| Formula | Space group | Case | Functional | Remark | Result |
|---|---|---|---|---|---|
| Pb₂CoMnO₆ | R3 | - | r²SCAN+U, without spin-orbit coupling, over all directions | - | mean electron mass 1.21 m_e |
| ordered In₀.₅Al₀.₅Te | P6₃mc | carriers: holes | a thermal average over PBEsol's bands (fitted to HSE06's, with spin-orbit coupling) | - | holes' conductivity mass on HSE06's bands 0.345 mₑ |
| NiV2O6 | P21/c | (11-1) surface | r²SCAN+U | - | ionization energy 7.70 eV |
| Re₂Fe₃Si₈ | I4₁/a | temperature: 300 | Boltzmann equation in the hybrid HSE06 | - | mean lattice thermal conductivity in HSE06 at 300 K 9.35 W/(m K); lattice thermal conductivity in its worst direction at 300 K by the Boltzmann equation in HSE06 7.51 W/(m K); ratio of the best direction's lattice thermal conductivity to the worst's at 300 K by the Boltzmann equation in HSE06 1.37; mean width of the phonons, as a share of their frequency, in HSE06 at 300 K 1.0 %; share of the lattice thermal conductivity that is tunnelling between modes at 300 K by the Boltzmann equation in HSE06 4.99 % |
| ordered Cd₀.₂₅Zn₀.₇₅Te | P4̄3m | - | HSEsol | - | static permittivity 10.0 |
| Li₂AuAlAs₂ | I4̄2d | wavelength: 780, thickness: 2500, diameter: 30, bias: 5, gap: HSE06, bands: semilocal | AMSET (on r²SCAN's bands) | - | mobility of electrons in the photodiode 1004.5 cm²/(V s); mobility of holes in the photodiode 123.8 cm²/(V s) |
| AgCd3 | Pm-3m | - | DFT-r2SCAN | - | root-mean-square Fermi velocity 14.04 10⁵ m/s; plasma frequency along a 9.03 eV; plasma frequency along b 9.03 eV; plasma frequency along c 9.03 eV |
| zincblende MgS | - | - | r²SCAN+rVV10 | - | computed least direct gap 4.11 eV |
| NF₃ | R3m | - | DFT-r2SCAN | - | energy of formation -0.52 eV/atom |
| B27 HfB | - | - | DFT-r2SCAN | - | volume 12.9 Å³/atom |
| Ba4Ca2LaAgHf8O24 | Pm | temperature: 300 | Boltzmann equation in the hybrid HSE06 | - | mean lattice thermal conductivity at 300 K by the Boltzmann equation in HSE06 1.75 W/(m K); lattice thermal conductivity in its worst direction at 300 K by the Boltzmann equation in HSE06 1.53 W/(m K); ratio of the best direction's lattice thermal conductivity to the worst's at 300 K by the Boltzmann equation in HSE06 1.27; mean width of the phonons, as a share of their frequency, at 300 K by the Boltzmann equation in HSE06 4.26 %; share of the lattice thermal conductivity that is tunnelling between modes at 300 K by the Boltzmann equation in HSE06 42.24 % |
| Na₅Tb₄Si₄O₁₆F | I4̄ | - | DFT-HSE06 | 4f levels left out | computed band gap 6.62 eV |